Calculated properties

## zircosulfate (Zr(SO4)2·4H2O)
r2SCAN+rVV10 results
computed bandgap: 4.56 eV

## C3H8INO2 (space group P21/c)
r2SCAN+rVV10 results
computed bandgap: 4.18 eV